According to HSE06, the tetragonal Sn2Ta(101) surface [I4/mcm] (4.3 Å film) (remark: doubtful: the cells may differ in a second way, such as a distortion that only some of them made, so their differences needn't come from the stated change) has a density of states within about 0.2 eV of the Fermi level of 0.573 states/eV per atom.

At the r²SCAN+rVV10 level, a 2D sheet of rhombohedral Bi2PoSe2 [R3m] (2 layers) shows an electron effective mass of 0.09 electron masses.

According to r²SCAN+D3(BJ)-ATM, the (100) surface of V7Mo2 [C2/m] (13.5 Å film) has a density of states within about 0.2 eV of the Fermi level of 1.207 states/eV per atom.

At the vdW-DF3-opt1 level, tetragonal Ni2Ta5Ti [P-4m2] shows a volume of 16 Å³ per atom.